{"formula": "Pd-Au-Ag compound Pd6Au5Ag", "sg": "P2/m", "case": "(001)-oriented surface, thickness t = 20.6 Å", "xc": "PBEsol", "work function Φ [eV]": 5.39}
{"formula": "vanadium molybdenum oxide (V2MoO6)", "sg": "P42/mnm", "case": "(001)-oriented surface, thickness t = 4.1 Å", "xc": "HSE06", "work function Φ [eV]": 4.19}
{"formula": "In6TeS2Se3", "case": "Cl substituting for Se (site 1 of 3) in a sheet, 16.7% Cl", "xc": "r2SCAN+D3(BJ)-ATM+SOC", "remark": "doubtful", "work function Φ [eV]": 3.88}
{"formula": "Sr-Pd-Ni-Ga compound SrPdNiGa5", "sg": "Imm2", "case": "(010)-oriented surface, thickness t = 10.7 Å", "xc": "LDA", "work function Φ [eV]": 3.91}
{"formula": "Ni3Ge2", "sg": "R-3m", "case": "(0001) surface, 18.3 Å film", "xc": "vdW-DF-cx", "work function Φ [eV]": 4.81}
{"formula": "Hf2AgZn2", "sg": "P4/mbm", "case": "(100) surface, 10.0 Å film", "xc": "r2SCAN", "work function Φ [eV]": 3.71}
{"formula": "ZrAu2Ga", "sg": "Fm-3m", "case": "(110) surface, 9.3 Å film", "xc": "HSE06", "work function Φ [eV]": 4.67}
{"formula": "La2C2O", "case": "slab cut parallel to the (010) plane, around 9 Å in thickness, indices relative to the ordered structure's axes, outermost C exchanged for Si", "xc": "HISS", "work function Φ [eV]": 3.26}
{"formula": "AuSnSb", "sg": "Pbca", "case": "(001) surface, 19.7 Å film", "xc": "PBEsol", "work function Φ [eV]": 4.64}
{"formula": "cobalt aluminum silicide (Co2AlSi)", "sg": "P4/mmm", "case": "(110)-oriented surface, thickness t = 11.4 Å", "xc": "HSE06", "work function Φ [eV]": 5.02}
{"formula": "Fe-Rh-Al compound FeRh2Al8", "case": "slab cut parallel to the (001) plane, around 11 Å in thickness, indices relative to the ordered structure's axes, outermost Al exchanged for In", "xc": "HSE06", "remark": "doubtful", "work function Φ [eV]": 4.44}
{"formula": "Y3PSe2(11-20)", "sg": "P-3m1", "case": "thickness t = 8.0 Å", "xc": "r2SCAN+D3(BJ)", "work function Φ [eV]": 2.96}
{"formula": "Pd6Ge2S(10-10)", "sg": "P-62m", "case": "thickness t = 12.0 Å", "xc": "HSE06", "work function Φ [eV]": 4.64}
{"formula": "AuGeTe4", "case": "(100) film, about 10 Å thick (on the ordered crystal's own axes), with S for the outermost Te", "xc": "rMS-RPBEl", "work function Φ [eV]": 5.64}
{"formula": "Ti-Nb compound TiNb5", "sg": "Cmmm", "case": "(100)-oriented surface, thickness t = 6.9 Å", "xc": "r2SCAN", "work function Φ [eV]": 4.63}
{"formula": "Cr4Al", "sg": "I4/m", "case": "(110) surface, 9.0 Å film", "xc": "PBEsol", "work function Φ [eV]": 3.93}
{"formula": "Y3PdZn2", "sg": "P4/mmm", "case": "(110) surface, 7.5 Å film", "xc": "optB88-vdW", "work function Φ [eV]": 3.59}
{"formula": "hafnium zinc carbide (Hf2ZnC)", "sg": "P63/mmc", "case": "(10-10)-oriented surface, thickness t = 14.0 Å", "xc": "HSE06", "work function Φ [eV]": 3.81}
{"formula": "Ca-Y-Ru compound CaY2Ru", "case": "slab cut parallel to the (110) plane, ca. 10 Å thick, in the ordered crystal's own setting", "xc": "r2SCAN", "work function Φ [eV]": 3.13}
{"formula": "Mg-Ni-Sn compound MgNiSn2", "sg": "Cmmm", "case": "(100)-oriented surface, thickness t = 4.6 Å", "xc": "LDA", "work function Φ [eV]": 4.33}
{"formula": "Mo-Ru compound Mo3Ru5", "sg": "P-6m2", "case": "(11-20)-oriented surface, thickness t = 6.8 Å", "xc": "BEEF-vdW", "work function Φ [eV]": 4.43}
{"formula": "Ta4W3Mo4", "sg": "C2/m", "case": "(110) surface, 13.3 Å film", "xc": "HSE12s", "work function Φ [eV]": 4.58}
{"formula": "Co2Pd", "sg": "P-62m", "case": "(10-10) surface, 15.5 Å film", "xc": "r2SCAN", "work function Φ [eV]": 4.44}
{"formula": "Ni2ScB2C", "case": "slab cut parallel to the (100) plane, around 8 Å in thickness, indices relative to the ordered structure's axes, outermost Ni exchanged for Pd", "xc": "HSE06", "work function Φ [eV]": 4.34}
{"formula": "Ag-Al compound AgAl", "sg": "C2/m", "case": "(100)-oriented surface, thickness t = 8.2 Å", "xc": "r2SCAN+D3(BJ)+SOC", "work function Φ [eV]": 4.41}
{"formula": "niobium oxide (Nb4O5)", "sg": "P42/nmc", "case": "(001)-oriented surface, thickness t = 7.2 Å", "xc": "r2SCAN+SOC", "work function Φ [eV]": 4.14}
{"formula": "Pd-Ag compound Pd3Ag", "sg": "P63/mmc", "case": "(0001)-oriented surface, thickness t = 9.1 Å", "xc": "SOGGA", "work function Φ [eV]": 5.11}
{"formula": "Hf-Au-In compound HfAuIn", "sg": "I4/mmm", "case": "(110)-oriented surface, thickness t = 9.5 Å", "xc": "HSE12", "work function Φ [eV]": 4.49}
{"formula": "face-centered cubic Zr(110)", "case": "thickness t = 14.2 Å", "xc": "HISS", "work function Φ [eV]": 3.14, "lab value": "Zr (P63/mmc): work function 4.05 eV (thermionic)"}
{"formula": "Ir-Rh-Pd compound IrRhPd", "sg": "P-3m1", "case": "(10-10)-oriented surface, thickness t = 4.7 Å", "xc": "BEEF-vdW", "work function Φ [eV]": 5.37}
{"formula": "Cr3CN(110)", "sg": "Cmcm", "case": "thickness t = 10.5 Å", "xc": "HSE06", "work function Φ [eV]": 3.96}
{"formula": "D019 Co3Mo(0001)", "case": "thickness t = 8.1 Å", "xc": "PBEsol", "work function Φ [eV]": 5.17}